Q: What does PET-OMat-S (machine-learned potential) give for TaNbN2 (Cm)?
A: The E − E(Imm2 order, 58% unlike pairs) is 0.109 meV atom⁻¹.